Simulation summary

RPBE on r2SCAN geometries predicts that vacancy-mediated migration of hafnium in MoP (P-6m2) (Mo-site substitutional–vacancy pair, vacancy also on the Mo site) (remark: not checked against measurements; a structure wasn't relaxed in its final electronic state) has a solute–vacancy binding energy (positive = attractive) of 0.04 eV.
RPBE on r2SCAN geometries predicts that vacancy-mediated migration of rhenium in V2N (P-31m) (V-site substitutional–vacancy pair, vacancy also on the V site) (remark: not checked against measurements) has a solute–vacancy binding energy (positive = attractive) of 0.40 eV.
DFT-r2SCAN gives vacancy-mediated migration of bismuth in TaC (Fm-3m) (Ta-site substitutional–vacancy pair, vacancy also on the Ta site) (remark: not checked against measurements) a solute–vacancy binding energy (positive = attractive) of 0.12 eV.
RPBE on r2SCAN geometries gives vacancy-mediated migration of osmium in RuSi (Pm-3m) (Ru-site substitutional–vacancy pair, vacancy also on the Ru site) (remark: not checked against measurements) a solute–vacancy binding energy (positive = attractive) of 0.05 eV.
DFT-r2SCAN gives Ni migration by the vacancy mechanism in RuTi (Pm-3m) (on Ti's site, paired with a vacancy of Ti) (remark: not checked against measurements) a solute–vacancy binding energy (positive = attractive) of -0.17 eV.
PBEsol on r2SCAN geometries gives Os migration by the vacancy mechanism in Ti2CN (I41/amd) (an ordered alloy, on Ti's site, paired with a vacancy of Ti) (remark: not checked against measurements) a solute–vacancy binding energy (positive = attractive) of 0.43 eV.
optB86b-vdW on r2SCAN geometries gives vacancy-mediated migration of palladium in Ti2AlN (P63/mmc) (Al-site substitutional–vacancy pair, vacancy also on the Al site) (remark: not checked against measurements) a solute–vacancy binding energy (positive = attractive) of -0.05 eV.
PBEsol on r2SCAN geometries predicts that vacancy-mediated migration of scandium in V2AlC (P63/mmc) (Al-site substitutional–vacancy pair, vacancy also on the Al site) (remark: not checked against measurements) has a solute–vacancy binding energy (positive = attractive) of 0.00 eV.
RPBE on r2SCAN geometries predicts that vacancy-mediated migration of cadmium in NiAl (Pm-3m) (Al-site substitutional–vacancy pair, vacancy also on the Al site) (remark: not checked against measurements; in the lowest pair an atom of Ni has filled the Al vacancy and left its own site empty) has a solute–vacancy binding energy (positive = attractive) of 0.28 eV.
DFT-r2SCAN gives vacancy-mediated migration of silver in RhAl (Pm-3m) (Al-site substitutional–vacancy pair, vacancy also on the Al site) (remark: not checked against measurements) a solute–vacancy binding energy (positive = attractive) of -0.15 eV.
optB86b-vdW on r2SCAN geometries predicts that vacancy-mediated migration of gold in HfC (Fm-3m) (Hf-site substitutional–vacancy pair, vacancy also on the Hf site) (remark: not checked against measurements) has a solute–vacancy binding energy (positive = attractive) of 3.05 eV.
RPBE on r2SCAN geometries predicts that vacancy-mediated migration of rhenium in RhSi (Pnma) (substitutional on the Rh site, paired with a Rh vacancy, b < a < c setting) (remark: not checked against measurements) has a solute–vacancy binding energy (positive = attractive) of 0.26 eV.